First-principles data

crystal & symmetry & case & theory & lowest q = 0 optical phonon frequency ν_opt (minus sign if imaginary) [cm^-1] \\
\hline
trigonal ordered WS₁.₅Se₀.₅ & No. 164 & +2.4% biaxial strain in the (0001) plane & PBE+D3(BJ) & 18.02 \\
rhombohedral ordered InP₀.₂As₀.₈ & No. 160 & - & PBE+D3(BJ) & 30.75 \\